When (cyclopentadienyl)trimethoxohafnium adsorbed on non-crystalline Ta₂O₅ with 4.7 surface OH groups per square nanometer (surface cell area 1.27 nm², p = 10 Pa) is calculated with transition-state theory on ωB97M-V//r2SCAN+rVV10 (remark: not checked against measurements; includes a rearrangement of the surface; one patch of a glass that a learned potential made; the slab has a lower form), the log10 of the equilibrium fractional coverage of the molecular (non-dissociated) precursor state at 250 °C, ignoring its reactions is 0.0.